VGaF6 in R-3, +0.75% (0001) biaxial strain by LDA (remark: doubtful: it relaxed to a cell whose proportions differ from the given one's by over 8%) → net spin moment 0.25 μ_B/atom
MgGdPtGe2 in I-4m2 by PBEsol+SOC → net spin moment 1.38 μ_B/atom
L12 MnNi3, -1.6% (001) biaxial strain by r²SCAN → net spin moment 1.38 μ_B/atom [lab value: unstrained MnNi3 (Pm-3m): saturation moment per atom = 1.015 μB (ordered, annealed 3 weeks at 470 C, extrapolated to infinite field and 0 K, specific magnetization)]
MgRuCoSi in F-43m, at the lattice parameters of MgRuRhSi by LDA → net spin moment 0.00 μ_B/atom
Ti3Co2Ag in P4/mmm by r²SCAN → net spin moment 0.49 μ_B/atom
RuTiAl in I4mm, +2.25% shear strain between [110] and [001] by HSE06 → net spin moment 0.33 μ_B/atom
1T-VS2 in P-3m1, ε_[11-20] = +2.4%, uniaxial by LDA → net spin moment 0.00 μ_B/atom
Ca2MnO3 in Immm by rev-vdW-DF2+U → net spin moment 0.00 μ_B/atom
PbCoCu2O4 in P4/mmm by optB86b-vdW → net spin moment 0.21 μ_B/atom
RhCu3 in Pmmm, at the lattice parameters of AuCu3 by PBEsol+SOC → net spin moment 0.01 μ_B/atom
PdNi5 in Cmmm by LDA → net spin moment 0.57 μ_B/atom
Co7Ag in Fm-3m by r²SCAN → net spin moment 1.65 μ_B/atom